Task: estimate the r2SCAN meta-GGA result for GdPd2Ga (Pnma).
Answer: plasma energy 3.37 eV, Fermi velocity vF (rms) 3.93 ×10⁵ m/s, electrical resistivity times electron MFP 18.3 ×10⁻¹⁶ Ω m², lowest plasma frequency ωp 2.90 eV, maximum Drude plasma frequency 4.00 eV and ρ × λ (best axis) 13.3 ×10⁻¹⁶ Ω m²

Task: estimate the r2SCAN meta-GGA result for KZr2F8 (C2/m).
Answer: average spin moment per Zr atom including induced moments 0.50 μ_B

Q: What does r2SCAN meta-GGA give for monoclinic CrFeV4 (C2/m)?
A: The K0 is 138 GPa.

Task: estimate the r2SCAN meta-GGA result for cubic CdNa2Pb (F-43m).
Answer: density of electronic states at εF 0.099 per eV per atom

Q: What does r2SCAN meta-GGA give for monoclinic Ru2Sn3Y3 (C2/m)?
A: The atomic volume is 23.7 Å³ per atom.

Task: estimate the r2SCAN meta-GGA result for monoclinic Ca6NRh2 (P2_1/c).
Answer: elastic tensor component C11 63.3 GPa, elastic tensor component C12 30.7 GPa, elastic tensor component C13 26.4 GPa, elastic tensor component C22 62.5 GPa, elastic tensor component C23 36.2 GPa and elastic tensor component C33 58.5 GPa

Task: estimate the r2SCAN meta-GGA result for tetragonal Au5ScZn4 (P4/mmm).
Answer: λ at the reflectance dip 490 nm and reflectivity at the bottom of the spectral dip 57 %

Task: estimate the r2SCAN meta-GGA result for tetragonal AgBa2In3Mg4 (P-4m2).
Answer: optical reflectivity R at 450 nm 52 %, optical reflectivity R at 550 nm 46 %, optical reflectivity R at 633 nm 56 % and optical reflectivity R at 650 nm 58 %

Q: What does r2SCAN meta-GGA give for orthorhombic GeV5 (Cmmm)?
A: The nearest-neighbour spacing d(V–V) is 2.53 Å and the first-neighbor distance r(V–Ge) is 2.60 Å.

Q: What does r2SCAN meta-GGA give for cubic CaCu4Mg (F-43m)?
A: The K0 is 86 GPa.

Q: What does r2SCAN+rVV10 shifted to the HSE06 gap give for monoclinic I2Te2Th (C2/m)?
A: The RI at 589 nm (53° from the c axis) is 2.65, the RI at 589 nm (along b) is 2.68 and the index of refraction at 33° to the a-axis for a wavelength of 589 nm is 3.86.

Q: What does r2SCAN meta-GGA give for cubic CaIrY (F-43m)?
A: The λ at the reflectance dip is 490 nm and the reflectivity at the bottom of the spectral dip is 29 %.